Computed values

formula	symmetry	system	functional	remark	result
aminated monoclinic HfO2(001), with 3.8 bridging NH2 and 3.8 bridging OH per nm²	-	N atom (in C6H18HfN3; bonded to 2 C and Hf, and to Hf of the surface) of the adsorbed product of the step N-H* + Hf(NMe2)4 → N-Hf(NMe2)3* + HNMe2, coverage 0.95 per nm²	PBEsol ΔSCF on r²SCAN+rVV10 geometries	not checked against measurements; the surface is metastable, as it has a lower form; the product may have lower forms	N 1s XPS peak shift in binding energy, with N bonded to 2 C and one Hf in vapor-phase Hf(NMe2)4 set to zero -0.78 eV
InGaZnO4 quenched into the amorphous state at 270 K ps⁻¹	-	O atom (bonded to 1 In and 2 Ga at 1.85 to 2.09 Å), undefected host, quenched structure no. 6	r²SCAN with semicore states	such values missed their lab check; a learned potential made the glass	oxygen-17 quadrupolar coupling C_Q 6.09 MHz
gaseous GeCl3(SMe)	-	name: trichloro(methanethiolato)germane	B2GP-PLYP-D3(BJ)//ωB97X-D3(BJ)	not checked against measurements	VIE 9.79 eV; adiabatic ionization potential 9.35 eV; EA_v 0.31 eV; EA (adiabatic) 1.55 eV; vertical electron detachment energy of the anion 3.20 eV
MoSi2	-	(4 3 -1) face, C11b structure, unreconstructed, vicinal to (110), second lowest-energy edge termination in PBEsol at midway chemical potentials, whose least coordinated atom is Si with 5 neighbours, with 1 more Si atom per period than the crystal and its terraces would have	RPBE on rescaled PBEsol geometries	not checked against measurements	E_surf (chemical potentials midway between the pure elements' limits) 2.2 J m-2
the reaction CH2CHCH2* + O* → CH2CCH2* + OH* on Mo(321)	-	-	harmonic transition-state theory on r²SCAN+rVV10//rev-vdW-DF2	the same calculation in rev-vdW-DF2 missed its lab check on barriers	200 °C forward rate constant per site at unit coverages, log10(k/s⁻¹) -3.9; 300 °C forward rate constant per site at unit coverages, log10(k/s⁻¹) -1.0; 400 °C forward rate constant per site at unit coverages, log10(k/s⁻¹) 1.0; base-10 logarithm of the per-site reverse rate constant in s⁻¹ at 300 °C and unit coverages 4.1
aqueous hydrolysis of the germanium model compound GeH2(GeH3)-GeH3 at the Ge-Ge bond	-	+3 explicit H2O, pure H2O, direct, no adduct	ωB97M-V/SMD//B3LYP-D4	this method missed its lab check; rough, as its top isn't a saddle; ωB97M-V's barriers for Ge and SiGe are far above those from measured etch rates	Gibbs free energy barrier at 25 °C (largest rise from the reactants or any preceding minimum) 168.8 kJ/mol; log10 of the Eyring rate constant per bond (s⁻¹) in pure water at 25 °C -16.8
Mo(PF3)2* on the Mo/N-terminated β-Mo2N(001) surface	-	-	rev-vdW-DF2	some starts fell apart, so it may be short-lived	shortest Mo–N bond length between adsorbate and surface 2.10 Å; minimum Mo-Mo bond length between adsorbate and surface 2.28 Å; shortest F–Mo bond length between adsorbate and surface 2.31 Å; Mo–P bond distance in the adsorbate 2.30 Å; longest F–P bond in the adsorbed species 1.70 Å
diamond cubic Si	Fd-3m, No. 227	interstitial yttrium, charge +2, spin 1/2, about C3v symmetry, nucleus: Y with 10 Si at 2.55 to 2.87 Å, part of the defect and with the most spin	DD-PBE0 on HSE06 geometries	hardly checked against measurements for such a metal; the orbital term is left out, and may be large; the isotropic part lacks core polarization	A_iso(⁸⁹Y) -0.54 MHz; axial component b of the ⁸⁹Y hyperfine tensor (where A∥ = a + 2b) -1.74 MHz
O_i at the asymmetric 77° GB (9 -5 -4 -3)/(-3 8 -5 -7), hcp Ru	-	number 85 of 116 candidate sites, most stable first, ranked by a machine-learned force field, solute areal density 1.09 nm⁻²	r²SCAN + Landauer transport	this method missed its lab check on pure metals' clean boundaries; may depend on the cell's size	RA_doped − RA_clean 0.129 fΩ m²; specific resistance (resistance × area) 0.833 fΩ m²; average electron reflection coefficient, incident from the (9 -5 -4 -3) grain 55.3 %; average electron reflection coefficient, incident from the (-3 8 -5 -7) grain 58.7 %; Landauer conductance per unit area 0.6846 ×10¹⁵ S/m²
gaseous InFBr2	-	name: dibromofluoroindium	PBE0-D3(BJ)//ωB97X-D3(BJ)	not checked against measurements	VIE 10.83 eV; adiabatic ionization potential 10.46 eV; EA_v 1.33 eV; EA (adiabatic) 2.44 eV; vertical electron detachment energy of the anion 3.38 eV
α-cristobalite SiO2(101) surface with 4.9 single silanol groups/nm²	-	reaction O-SiH3* + NH2 → O-SiH2* + NH3 (hydrogen abstraction by a radical; following O-H* + SiH3(NiPr2) → O-SiH3* + HNiPr2; the grafted Si is bonded to one O of the surface), 1.63 nm² supercell	transition-state theory on HSE06-D3(BJ)//r²SCAN+rVV10 with a ωB97M-V cluster correction	not checked against measurements; depends by tenths of an eV on whether the radical is hydrogen-bonded; depends on whether the radical takes a hydrogen bond	log10 of the number of barrier crossings per second per free site from the gas at 1 Torr and 100 °C 2.4; log10 of the number of barrier crossings per second per free site from the gas at 1 Torr and 200 °C 2.3; log10 of the number of barrier crossings per second per free site from the gas at 1 Torr and 300 °C 2.2; log10 of the number of barrier crossings per second per free site from the gas at 1 Torr and 400 °C 2.2; log10 k for the surface reaction of the adsorbed reactant (k in s⁻¹, 100 °C) 6.6; log10 k for the surface reaction of the adsorbed reactant (k in s⁻¹, 200 °C) 7.5
neutral Ga atom interacting with a neutral Bi atom in vacuum	-	lowest-energy state found, zero impact parameter, as a function of c.m. collision energy	scalar-relativistic ωB97M-V	not checked against measurements; lacks spin-orbit coupling, which matters here	internuclear separation at closest approach for E = 1 eV 2.034 Å; internuclear separation at closest approach for E = 3 eV 1.898 Å; internuclear separation at closest approach for E = 10 eV 1.674 Å; internuclear separation at closest approach for E = 30 eV 1.435 Å; internuclear separation at closest approach for E = 100 eV 1.164 Å
the reaction Rh(C2H5)(PF3)2* → Rh(PF3)2* + C2H5* on Rh(111)	-	-	harmonic transition-state theory on optB88-vdW//rev-vdW-DF2	the same calculation in rev-vdW-DF2 missed its lab check on barriers	base-10 logarithm of the forward reaction rate constant in s⁻¹ at 200 °C 8.1; base-10 logarithm of the forward reaction rate constant in s⁻¹ at 300 °C 8.9; base-10 logarithm of the forward reaction rate constant in s⁻¹ at 400 °C 9.5; base-10 logarithm of the per-site reverse rate constant in s⁻¹ at 300 °C and unit coverages 8.9
clean copper (100) surface	-	reaction HfCl4 → HfCl3* + Cl* at a full inhibitor layer of (dimethylamino)trimethylsilane (bound by SiMe3(NMe2) → SiC5H14N* + ½ H2; 2.0 per nm²), less one molecule per cell,, 1.01 nm² supercell	r²SCAN+rVV10	not checked against measurements	TS energy relative to separated reactants -1.52 eV; surface reaction barrier starting from the adsorbed state 0.36 eV; transition-state energy difference between the inhibited and uninhibited surfaces (inhibited − uninhibited, each at its best site) -0.16 eV; ΔE_rxn (separated reactants → adsorbed products) -1.56 eV
a-In–Ga–Zn–O with cation ratio In:Ga:Zn = 5:1:3	-	In atom (bonded to 5 O; 2.95 Å from the defect) at an O vacancy (charge 0; the missing O was bonded to 3 In; nearest metals In at 2.0 Å, Zn at 2.2 Å, In at 2.4 Å, In at 2.5 Å and In at 2.9 Å)	r2SCAN	such values missed their lab check, which had only other elements; a learned potential made the glass; the structure isn't a minimum in HSE06; it may ionize in a larger cell	¹¹⁵In nuclear quadrupole coupling constant (C_Q) 249 MHz; EFG asymmetry parameter η 0.80
a-In–Ga–Zn–O with cation ratio In:Ga:Zn = 3:1:2	-	O atom (bonded to 3 In and 1 Zn; 3.39 Å from the defect) at an O vacancy (charge 0; the missing O was bonded to 1 In, 1 Ga and 2 Zn; nearest metals Ga at 1.7 Å, Zn at 1.8 Å, Zn at 1.9 Å, In at 2.6 Å and Ga at 3.3 Å)	HSE06 on r²SCAN geometries	such values missed their lab check; a learned potential made the glass	oxygen-17 quadrupolar coupling C_Q -2.64 MHz
Al3Os2	I4/mmm, No. 139	Os randomly substituted for Al, 10% of Al sites or 6.0 defects per 100 total sites, initial magnetic moments parallel	LDA on PBEsol geometries	-	N(EF) 0.45 states/(eV atom)
the reaction SiBrI2* → SiBrI* + I* on Si-terminated C54-TiSi2(111)	-	-	optB88-vdW//rev-vdW-DF2	not checked against measurements	reaction energy with each species adsorbed separately -0.15 eV
In-Zn-O in the amorphous phase (In:Zn at. ratio 2:1)	-	O atom (bonded to 1 In and 3 Zn; 3.89 Å from the defect) at an O vacancy (charge +2; the missing O was bonded to 1 In and 3 Zn; nearest metals Zn at 2.0 Å, Zn at 2.0 Å, Zn at 2.3 Å, In at 2.7 Å and In at 3.3 Å)	LAK on r²SCAN geometries	such values missed their lab check; a learned potential made the glass	oxygen-17 quadrupolar coupling C_Q -1.02 MHz
Ni3Si	Pm-3m, No. 221	-	r²SCAN + Boltzmann transport	this method missed its lab check	electron mean free path λ at 295 K, from the ρλ product and the phonon-limited resistivity 6.83 nm; current-weighted electron MFP at 295 K 9.42 nm
Se substituting for S in free-standing monolayer 1T-HfS2	-	-	HSE06	-	stable defect charge q (EF = midgap) 0.00 e; only stable charge state 0.00 e
fluorite-type CoSi2	Fm-3m	Zn migration by the vacancy mechanism, path: the lowest for long-range travel, on Co's site, paired with a vacancy of Co	RPBE	not checked against measurements	lowest principal value of the migration dipole tensor, P_saddle − ⟨P_ground⟩ with the ground state averaged over its orientations (positive when it dilates the lattice) 4.6 eV; ΔP2 (ΔP1 ≤ ΔP2 ≤ ΔP3), principal values of the saddle-point elastic dipole minus the orientation-averaged ground-state dipole, positive = expansive 7.1 eV; largest eigenvalue of ΔPij = Pij(saddle) − ⟨Pij(ground state)⟩ averaged over orientations (positive for lattice expansion) 10.4 eV
2H-WSe2	-	interstitial manganese	r²SCAN+rVV10 with HSE06 band edges	a lower state may be missing; a charge may not be stable	zero-phonon line for hole capture in charge state +1 1.00 eV; structural relaxation energy after a defect of charge +1 captures a hole 0.03 eV; free-to-bound emission linewidth at 300 K (hole capture in charge state +1) 0.09 eV
In-Zn-O in the amorphous phase (In:Zn at. ratio 1:2)	-	O atom (bonded to 2 In and 2 Zn; 3.76 Å from the defect) at interstitial H (charge -1; as a hydroxyl; nearest metals Zn at 2.5 Å, Zn at 2.5 Å, In at 2.5 Å, Zn at 2.6 Å and Zn at 2.8 Å)	LAK on r²SCAN geometries	such values missed their lab check; a learned potential made the glass; metals trap two of the electrons, and in HSE06 such forms are almost never as stable as charge +1	oxygen-17 quadrupolar coupling C_Q 2.44 MHz
Cs3Cu8Se6	C2/m	r2SCAN structure, axes b < c < a	LAK	-	average Fermi velocity 2.36 ×10⁵ m/s
wurtzite Al0.75Sc0.25N with Ca on 4.17% of the cation sites and O on 4.17% of the anion sites	-	stress-free, Al34Sc12Ca2N46O2 SQS supercell, one configuration, monodomain	r²SCAN+rVV10	not checked against measurements	piezoelectric coefficient e33 2.23 C/m²; piezoelectric coefficient e31 -0.72 C/m²; piezoelectric coefficient e15 -0.30 C/m²; substrate-clamped piezoelectric coefficient (e31,f) -1.91 C/m²
wurtzite AlN with In on 8.33% of the cation sites	-	(0001) film at +1% biaxial strain, one quasi-random Al44In4N48 cell, single domain	r2SCAN	the same calculation in r2SCAN+rVV10 missed its lab check	d33,eff of a clamped film along the film normal 4.57 pm/V
gas-phase dissociation ZrMeF3⁻ → ZrF3 + CH3⁻	-	-	ωB97M-V//ωB97X-D3(BJ)	not checked against measurements	reaction energy for dissociation at 0 K 3.46 eV
a-In–Ga–Zn–O with cation ratio In:Ga:Zn = 3:1:1	-	O atom (bonded to 1 Ga and 2 Zn at 1.79 to 1.94 Å) (the higher in coupling of 2 such), undefected host, quenched structure no. 4	r2SCAN	such values missed their lab check; a learned potential made the glass; the sign means little, as η is near 1	oxygen-17 quadrupolar coupling C_Q 4.88 MHz; EFG asymmetry parameter η 0.93
corundum (Al2O3)	-	vanadium substitutional on aluminum, defects with charge -1 and 3 unpaired electrons, no phonon scattering by free carriers, mean over crystal directions	r²SCAN + T-matrix and Boltzmann transport	this method missed its lab check on dopants that give free carriers; the defect's scattering is probably a little low; leaves out scattering by the defect's spin or reorientation	n_defect for a 10% reduction in κL at 300 K 7.7e+19 cm⁻³
bare β-Si3N4(0001)	-	O atom (bonded to H and C) of intact adsorbed acetic acid, coverage 0.67 per nm²	r²SCAN on r²SCAN+rVV10 geometries	the surface is metastable, as it has a lower form; at best metastable, as a reacted form is lower	ground-state Bader charge of O -1.20 e; Bader atomic charge q(O) in the core-hole final state, hole charge counted -0.91 e; adsorbate's uptake of Bader electrons in response to core ionisation (overstates the charge transfer) 0.29
Al(C2H5)2Cl* → Al(C2H5)Cl* + C2H5* on Al-terminated γ-TiAl(110)	-	-	rev-vdW-DF2	this method puts whole depositions too far uphill	reaction energy with each species adsorbed separately -0.02 eV